1. Sr2CaPN (P4/mmm, tetragonal): DFT (r2SCAN) electron mass m* in the basal (ab) plane 0.22 m0, conduction-band effective mass along c 0.49 m0
2. BaSeS3 (Pnma, orthorhombic): r²SCAN+rVV10 electron effective mass along b 0.42 m0, me*[100] 0.99 m0, conduction-band effective mass along c 1.2 m0
3. Ag3VO4 (C2/c): DFT (r2SCAN) electron m* at 26° relative to the a–b plane normal 0.95 m0, effective electron mass at 26° to the a direction 1.9 m0, electron effective mass along b 3.8 m0
4. HgZnSe2 (Pnma): r²SCAN+rVV10 electron effective mass along b 0.11 m0, me*[100] 0.19 m0, conduction-band effective mass along c 0.25 m0
5. FrRb4Au5 (P4/mmm, tetragonal): DFT (r2SCAN) electron mass m* in the basal (ab) plane 0.24 m0, conduction-band effective mass along c 0.31 m0
6. In2AlAs3 (I-4m2, tetragonal): r²SCAN+rVV10 electron mass m* in the basal (ab) plane 0.062 m0, conduction-band effective mass along c 0.084 m0
7. Cs3Ca2US6 (C2/m): r²SCAN+rVV10 conduction-band effective mass at 15° from [10−1] 3.7 m0, electron effective mass along b 8.5 m0, conduction-band effective mass at 6° from [101] 12 m0
8. YbBi2S4 (Pnma, orthorhombic): DFT (r2SCAN) me*[100] 1.0 m0, electron effective mass along b 1.2 m0, conduction-band effective mass along c 1.4 m0
9. monoclinic germanium phosphide (C2/m, monoclinic): r²SCAN+rVV10 electron m* at 21° relative to the a–b plane normal 0.29 m0, electron effective mass along b 0.38 m0, effective electron mass at 21° to the a direction 0.99 m0
10. Bi4SnTe7 (P-3m1, trigonal): r²SCAN+rVV10 electron mass m* in the basal (ab) plane 0.19 m0, conduction-band effective mass along c 1.5 m0
11. Tl3Dy2ErTe6 (C2/m, monoclinic): r²SCAN+rVV10 me*[100] 0.38 m0, electron effective mass along b 0.39 m0, electron effective mass perpendicular to the ab plane 4.4 m0
12. C10H10AgF6N4PS (P2_12_12, orthorhombic): r²SCAN+rVV10 me*[100] 2.6 m0, conduction-band effective mass along c 28 m0, electron effective mass along b 32 m0